Crystal, Case, Theory, Remark, ¹⁷O a_iso [MHz], Principal ¹⁷O hyperfine coupling constant of smallest magnitude [MHz], ¹⁷O hyperfine principal value (intermediate in magnitude) [MHz], Principal value of A(¹⁷O) with the largest magnitude [MHz]
a-InGaZnO4 at a low density of 4.75 g/cm³, "O atom (neighbours Ga at 1.85 Å (which has 4 O), Zn at 1.91 Å (3 O), Ga at 1.92 Å (3 O); 3.1 Å from the defect) at an O vacancy (charge +1; the missing O was bonded to 1 Ga and 2 Zn; nearest metals Ga at 1.8 Å, Zn at 2.6 Å, Zn at 2.8 Å, In at 3.0 Å and Ga at 3.7 Å)", LAK on r2SCAN geometries, not checked against measurements; a learned potential made the glass; this form is never the stable one in HSE06, -101, -88.0, -88.0, -126